DFT results

Crystal, Theory, Remark, "Vacancy-mediated migration barrier of substitutional Cu on Au sites, as an Cu–vacancy pair [eV]"
transgranular (lattice) diffusion of Cu in fcc Au, r2SCAN, this method missed its lab check, 0.52